r²SCAN+SOC run on TiMo5Ge2 (space group P-4m2, No. 115) finished: atomic volume = 15 Å3/atom
DFT (LDA) run on Si2GeSn (space group Fmm2), +1% uniaxial strain along [001] finished: atomic volume = 25 Å3/atom